* Mo (110), bare, bis(ethylbenzene)molybdenum adsorbed, surface cell area 1.12 nm²: r²SCAN+rVV10 (remark: crowded by its periodic images; the adsorbed molecule has a nearly broken bond) shortest distance from the molecule's Mo to the surface's Mo 2.65 Å, shortest distance from the molecule's C to the surface's Mo 2.14 Å, shortest distance from the molecule's H to the surface's Mo 1.89 Å, elongation of the molecule's most stretched Mo-C bond on adsorption 86 %, net Bader charge of the adsorbed molecule -1.79 e